DFT results

- rutile TiO$_2$ with 1 Mg_Ti and 1 V_O per 8-f.u. cell, lowest arrangement found, (101) film clamped to the lattice of MoO2, space group P1, the ideal rutile cell's axes, single domain at 0 K and fixed strain: r2SCAN+rVV10 with PBEsol's Born charges and ε∞ (remark: this method missed its lab check; for one orientation of the dopants; the cell is polar, so this may be a frozen ferroelectric's response; undoped rutile TiO2 comes out much too soft) minimum eigenvalue of the total (electronic + ionic) dielectric tensor 53.8, intermediate principal static relative permittivity 75.6, highest principal value of the static permittivity tensor 152